Computed values

Crystal	Symmetry	Case	measured	Method	Remark	Result
Cd2MnTe3	Imm2, orthorhombic	-	-	DFT-r2SCAN	-	maximum local magnetic moment 4.38 μ_B; Js 0.00 T; FM stabilisation energy against the most favourable competing order -27 meV per magnetic atom
2H-LiNbSe2	P63/mmc	-	-	r2SCAN+rVV10	-	formation energy from the elements -1.25 eV/atom
Ba2CdS3	Pnma, orthorhombic	-	-	DFT-HSE06	-	computed electronic band gap 3.17 eV
potassium sulfite (K2SO3)	P-3m1, trigonal	-	-	DFT-r2SCAN	-	net magnetization 0.00 μB per atom
1T-hafnium disulfide	P-3m1, trigonal	-	static permittivity = 20.5 (CdI2 type, in the basal plane, 298 K, from oscillator fit to reflectance, infrared reflectance)	HSE06+D3	-	ε(0) 23.4
sulvanite-type Cu3NbTe4	-	temperature: 300	-	Boltzmann equation in PBEsol	-	mean κL at 300 K (BTE, PBEsol) 5.53 W/mK; lattice thermal conductivity along the least conductive direction at 300 K (BTE, PBEsol) 5.53 W/mK; PBEsol-BTE phonon thermal conductivity anisotropy factor (maximum/minimum) at T = 300 K 1.00; mean relative phonon linewidth at 300 K (BTE, PBEsol) 0.91 %; ratio of off-diagonal to total phonon thermal conductivity at 300 K in a PBEsol BTE calculation 1.02 %
monoclinic aluminum niobate	-	-	-	r2SCANh	without LO-TO splitting	maximum zone-center phonon frequency (no LO-TO splitting) 950 cm-1
wolframite-type ScTaO4	P2/c	(110) surface	-	DFT-r2SCAN	-	surface energy σ 1.35 J/m2
Dy2AlGe	Amm2, orthorhombic	-	-	DFT-r2SCAN	4f moments left out	net magnetization 0.00 μB per atom
HfZrSeS5	Pm, monoclinic	-	-	DFT-r2SCAN	-	formation energy from the elements -1.37 eV/atom
Zn2SiSe4	I-42m, tetragonal	-	-	strained cells' levels (r2SCAN, without spin-orbit coupling)	-	hole deformation potential 1.0 eV
CsCuHfTe3	P21/m	-	-	DFT-HSE06	-	computed smallest direct gap 0.69 eV; computed electronic band gap Eg with SOC included 0.51 eV